G0W0 with spin-orbit coupling predicts that BaSc2Se4 (space group Cmcm) has a calculated band gap of 1.78 eV.